DFT results

1. ordered Hf0.5Zr0.5CoH3 in Amm2: r²SCAN quadrupole coupling size (Zr) 15.6 MHz, highest NQR line (Zr) 4.52 MHz
2. AgOSc2Y in P4/mmm: r²SCAN field gradient Vzz (Sc) -1.92 ×10²¹ V/m², field gradient's asymmetry (Sc) 0.76, quadrupole coupling size (Sc) 10.2 MHz, highest NQR line (Sc) 2.06 MHz, field gradient Vzz (Ag) -1.72 ×10²¹ V/m², field gradient's asymmetry (Ag) 0.00